DFT results

A Mg_Si center in α-quartz SiO2 (in the q = -2 charge state) was studied in DFT (r2SCAN) (remark: such values missed their lab check), where its ΔEB(O 1s) relative to the perfect crystal (initial state, mean of 4 atoms 1.9 Å from the defect centre) equals -4.05 eV, its mean O 1s BE shift vs. defect-free bulk in the initial-state approximation (2 atoms 3.5 Å from the defect centre, lower-valued of 2 groups at this distance) equals -1.78 eV, its initial-state O 1s core-level binding energy shift relative to the pristine crystal for an atom 3.5 Å from the defect center (higher value of 2 inequivalent site types at that distance) equals -1.47 eV, its mean O 1s BE shift vs. defect-free bulk in the initial-state approximation (2 atoms 3.6 Å from the defect centre, lower-valued of 2 groups at this distance) equals -1.76 eV, its initial-state O 1s core-level binding energy shift relative to the pristine crystal for an atom 3.6 Å from the defect center (higher value of 2 inequivalent site types at that distance) equals -1.45 eV and its initial-state O 1s core-level shift ΔEB with respect to the perfect crystal for the atom at 4.0 Å from the defect centre equals -1.35 eV.
Within transition-state theory on optB88-vdW//r²SCAN+rVV10, the reaction HBpin → C6H12BO2* + H* (by C-H scission, on the surface's metal atoms; HBpin = pinacolborane) on bare TiN(100) (1.16 nm² cell, gas at 10 Pa) (remark: r2SCAN+rVV10 missed its lab check on sticking probabilities; with estimated vibrations) is found to have a base-10 logarithm of the unimolecular rate constant from the adsorbed state in s⁻¹ at 250 °C of -6.6.
an isolated neutral P–Rb atom pair (lowest-lying state found, classical elastic scattering, repulsive part of the interaction, vs. relative kinetic energy) was studied in scalar-relativistic LDA (remark: not checked against measurements), where its elastic momentum-transfer cross section Qm at 100 eV equals 3.95 Å², its elastic momentum-transfer cross section Qm at 300 eV equals 2.29 Å², its elastic momentum-transfer cross section Qm at 1000 eV equals 1.09 Å² and its elastic momentum-transfer cross section Qm at 3000 eV equals 0.510 Å².
an isolated neutral I–Cs atom pair (lowest unrestricted SCF solution located) was studied in scalar-relativistic CCSD(T) (remark: unlike r2SCAN's), where its Nα − Nβ at R = 0.8 Å equals 6 and its Nα − Nβ at R = 1.6 Å equals 0.00.
Within r²SCAN ΔSCF, Ge on Si's site next to interstitial F in diamond cubic Si (Fd-3m) (charge -1, atom: F with 1 Si at 1.88 Å, part of the defect) (remark: such values missed their lab check, which had only other elements; one k-point can split like atoms by about 0.3 eV) is found to have a F 1s BE shift referenced to the F_i defect with charge +1 of -4.60 eV, a F 1s BE shift due to initial-state effects, relative to the F_i defect at q = +1 of -3.86 eV and a final-state screening term in ΔEB(F 1s) relative to F_i(q = +1) of -0.74 eV.
Within harmonic transition-state theory on RPBE//rev-vdW-DF2, NH3(a) → NH2(a) + H(a) on the Mo(110) facet is found to have a log10 of the forward rate coefficient in s⁻¹ at 200 °C of 4.1, a log10 of the forward rate coefficient in s⁻¹ at 300 °C of 5.5, a log10 of the forward rate coefficient in s⁻¹ at 400 °C of 6.5, a log10 kb (s⁻¹ per site, unit coverages) at 300 °C of -0.4 and a log10 of the reactive sticking probability at 300 °C of -4.7.
the aqueous cleavage of the Si-N bond of Si(NH2)3-NH2 (a cluster model of silicon nitride) by H2PO4⁻ (3 further explicit waters, etchant at 1 mol/L, associative path) was studied in ωB97M-V/SMD//B3LYP-D4 (remark: this method missed its lab check; ωB97M-V's Si-N barriers are far below those from measured etch rates), where its gas-phase ΔEel part of the activation Gibbs energy at 25 °C equals -31.6 kJ/mol, its continuum solvation contribution to the Gibbs energy of activation at 25 °C equals -4.0 kJ/mol, its ZPE correction to the activation free energy at 25 °C equals 15.5 kJ/mol, its thermal enthalpy component of the free energy barrier at 25 °C equals -0.8 kJ/mol and its entropic contribution (−TΔS‡) to the Gibbs free energy of activation at 25 °C equals 52.0 kJ/mol.
A Sc_Hf center in monoclinic HfO2 (P2_1/c) was studied in DD-RSH-CAM, where its dNN(Sc–O) at q = +3 equals 2.00 Å, its Sc dopant offset from the lattice site at q = +3 equals 0.57 Å, its dNN(Sc–O) at q = +2 equals 2.06 Å, its Sc dopant offset from the lattice site at q = +2 equals 0.19 Å, its dNN(Sc–O) at q = +1 equals 2.06 Å and its Sc dopant offset from the lattice site at q = +1 equals 0.20 Å.